DFT results

| formula | symmetry | case | method | remark | result |
|---|---|---|---|---|---|
| bare Ru(0001) | - | reaction AlMe2(OiPr) → AlMe(OiPr)* + Me* (AlMe2(OiPr) = isopropoxodimethylaluminium) at a full inhibitor layer of acetic acid (bound by AcOH → C2H3O2* + ½ H2; 7.6 per nm²), 1.57 nm² cell, gas at 10 Pa | transition-state theory on optB88-vdW//r²SCAN+rVV10 | not checked against measurements; from a constrained structure, not a true saddle; the final products' energy is unknown; with estimated vibrations | log10 of net reaction events per site per second at 150 °C, disregarding competing reactions -44.5; log10 of net reaction events per site per second at 250 °C, disregarding competing reactions -36.5; log10 of net reaction events per site per second at 350 °C, disregarding competing reactions -31.0 |
| polar orthorhombic (Pca21) Hf0.5Zr0.5O2 with Al on 6.25% of the cation sites, Ga on 6.25% of the cation sites and compensating vacancies on 3.12% of the O sites | - | stress-free, one quasi-random Hf14Zr14Al2Ga2O62 cell, single domain, axis 1 the long one and 3 along the polarization as counted from fluorite | r²SCAN+rVV10 | not checked against measurements; the polar phase is strongly distorted | piezoelectric coefficient e33 -1.39 C m⁻²; piezoelectric coefficient e31 -1.37 C m⁻²; piezoelectric coefficient e32 -1.43 C m⁻²; piezoelectric coefficient e15 -0.17 C m⁻²; piezoelectric coefficient e24 0.71 C m⁻² |
| Si–O bond rupture in the Si(NHSiH₃)₂(OH)-OSiH₃ cluster model of silicon oxynitride on reaction with H2O in aqueous medium | - | 3 further explicit waters, in pure water, associative path | r²SCAN-D4/SMD//B3LYP-D4 | this method missed its lab check; the change with temperature is unreliable | decadic logarithm of the Eyring–Polanyi rate per bond in s⁻¹ at 80 °C in neat water 0.4; decadic logarithm of the Eyring–Polanyi rate per bond in s⁻¹ at 160 °C in neat water 0.8 |
| NiAl | Pm-3m | In on Ni's site, rich limits set by the pure elements or spontaneous vacancies, ignoring other compounds | RPBE on r²SCAN geometries | not checked against measurements | dissolution energy of In from bulk In (Ni-rich) 3.14 eV; dissolution energy of In from bulk In (Al-rich) 2.10 eV |
| splitting of a free SnF₄(CO) molecule into neutral SnF₃(CO) and F fragments | - | - | B2GP-PLYP-D3(BJ)//ωB97X-D3(BJ) | not checked against measurements | ΔE_diss(0 K) 4.63 eV |
| amorphous SiO₂ surface with a Si-CH₃ density of 4.1 nm⁻² | - | reaction MoOCl4 → MoOCl4* (with its Mo=O added across a bond of the surface's Si, which opens), 1.45 nm² cell | rev-vdW-DF2//r²SCAN+rVV10 | not checked against measurements; may include the release of crowding strain; one patch of a glass that a learned potential made; the slab may have a lower form | energy of the adsorbed products relative to the separated reactants 0.45 eV |
| substitutional F on the O site in amorphous In-Zn-O (In:Zn = 1:2) | - | at an O site originally bonded to Zn at 1.96 Å, Zn at 2.03 Å, In at 2.06 Å, In at 2.46 Å | DD-PBE0 | a learned potential made the glass; not checked against measurements; one site in one model | V_O filling energy per ½F₂ (charge 0 vacant, +1 occupied, ε_F at the CBM, negative if energy is released) -3.62 eV; V_O filling energy per ½F₂ (charge +2 vacant, +1 occupied, ε_F at the CBM, negative if energy is released) -6.15 eV |
| freestanding (010)-oriented antipolar Pbca HfO₂ thin film with a thickness of 2 cation layers | - | indexed on a 10.0 × 5.2 × 5.0 Å cell, bare | HSE06 on r²SCAN+rVV10 geometries | not checked against measurements; the film left that phase as it relaxed, and what it became depends on the search | surface excess energy per unit area relative to the parent crystal, averaged over both sides 1.286 J/m²; energy with respect to the bulk monoclinic (P21/c) phase 1067.4 meV per cation; absolute vacuum-level difference between the two surfaces 0.00 eV |
| [Fe(H₃SiO₄)(H₂O)₅]⁺ cation in water | - | octahedral, quintet, ligand bound by 1 O, protonated at O ×3; ligand, in any protonation state: silicate | B3LYP-D4/C-PCM with no outer waters | - | harmonic frequency of the highest-energy normal mode 3835 cm^-1 |
| pristine W(110) | - | triethylaluminium adsorbed on a full inhibitor layer of aniline (bound by aniline → C6H6N* + ½ H2; 2.0 per nm²), 1.48 nm² cell, gas at 10 Pa | transition-state theory on optB88-vdW//r²SCAN+rVV10 | not checked against measurements; the inhibitors move aside, over an unknown barrier; with estimated vibrations | log10 of the equilibrium site occupancy (fraction of sites) by the intact molecule at 250 °C, neglecting reactions 0.0 |
| a-Ga-Zn-O (cation ratio Ga:Zn = 5:1) | - | O atom (bonded to 3 Ga; 3.44 Å from the defect) at interstitial H (charge -1; as H on metal; nearest metals Ga at 1.7 Å, Ga at 2.0 Å, Ga at 2.2 Å, Ga at 2.7 Å and Ga at 2.9 Å) | LAK on r²SCAN geometries | such values missed their lab check; a learned potential made the glass; usually not the lowest form at this charge; the sign means little, as η is near 1 | ¹⁷O NMR quadrupolar coupling parameter C_Q 5.20 MHz |
| MoO₂I* → MoO₂* + I* on the Si-terminated Mo₃Si(110) surface | - | - | harmonic transition-state theory on rev-vdW-DF2 | this method missed its lab check on barriers; the saddle is mainly another motion than the bond's breaking | log10 of the rate constant of the forward reaction in s⁻¹ at 200 °C 8.3; log10 of the rate constant of the forward reaction in s⁻¹ at 300 °C 9.1; log10 of the rate constant of the forward reaction in s⁻¹ at 400 °C 9.7; log10 of the backward rate constant in site⁻¹ s⁻¹ at 300 °C and unit coverages 8.7 |
| gaseous InF(OH) | - | name: fluoro(hydroxo)indium | ωB97M-V//ωB97X-D3(BJ) | - | In(5s) character of the attached electron's orbital at the anion's equilibrium geometry 51 %; O(2p) character of the attached electron's orbital at the anion's equilibrium geometry 18 %; In(5p) character of the attached electron's orbital at the anion's equilibrium geometry 16 %; F(2p) character of the attached electron's orbital at the anion's equilibrium geometry 7 %; excess-electron orbital weight outside the occupied free-atom shells (relaxed anion) 5 %; RMS radius of the excess-electron orbital in the relaxed anion 2.0 Å |
| gas-phase reaction TaCl2(NH2)3 → TaCl2(NH2)2 + NH2 | - | - | a collision-limit estimate on PBE0-D3(BJ) | not checked against measurements | log10 of the upper-bound first-order rate constant (s⁻¹) in the high-pressure limit at 200 °C -18.6; log10 of the upper-bound first-order rate constant (s⁻¹) in the high-pressure limit at 300 °C -12.1; log10 of the upper-bound first-order rate constant (s⁻¹) in the high-pressure limit at 400 °C -7.5 |
| gas-phase reaction cyclo[C(CH3)CH2CH2CH2CH] → cyclo[C(CH3)CH2CH2CHCH] + H | - | - | a collision-limit estimate on PBE0-D3(BJ) with Lindemann falloff | not checked against measurements | log k upper limit (base 10, k in s⁻¹) at 300 °C and 100 Pa N₂ -13.3 |
| tungstenite (WS₂) | P6₃/mmc, no. 194 | nitrogen on the sulfur site, 2H polytype, at the measured lattice, charge -1 | r2SCAN | such values missed their lab check, which had only other elements | W 4f core-electron binding energy shift ΔCEBE referenced to defect-free bulk (initial-state model, mean of 3 atoms at a distance of 2.0 Å from the defect centre) -0.47 eV; S 2p initial-state CLS (binding-energy scale, perfect-crystal reference) of one atom at a distance of 2.8 Å from the defect centre -0.60 eV; S 2p core-electron binding energy shift ΔCEBE referenced to defect-free bulk (initial-state model, mean of 6 atoms at a distance of 3.1 Å from the defect centre) -0.51 eV; W 4f core-electron binding energy shift ΔCEBE referenced to defect-free bulk (initial-state model, mean of 3 atoms at a distance of 3.8 Å from the defect centre) -0.40 eV; S 2p core-electron binding energy shift ΔCEBE referenced to defect-free bulk (initial-state model, mean of 2 atoms at a distance of 4.0 Å from the defect centre) -0.20 eV |